Q: What does r2SCAN+rVV10 give for triclinic Ga₂SnSiS₆ (P1)?
A: The cell volume per atom is 23 Å³ per atom.

Q: What does r2SCAN+rVV10 give for cubic potassium hexafluoronickelate (Fm3̄m)?
A: The mass per unit volume is 3.33 g/cm³ and the crystal binding energy relative to isolated atoms is 3.87 eV atom⁻¹.

Q: What does PBEsol with the coupling to phonons give for hexagonal La₃NiPt₄ (P6̄)?
A: The linear specific heat coefficient is 10.39 mJ/(mol K²).

Q: What does r²SCAN give for triclinic Ba₂Nb₃VO₁₂ (P1)?
A: The maximum thickness-shear mode (TSM) coupling k² is 9.9 %, the highest e31,f of a substrate-clamped film is 1.29 C m⁻² and the largest ratio of the squared effective piezoelectric coefficient e31,f to the absolute permittivity is 8.6 GPa.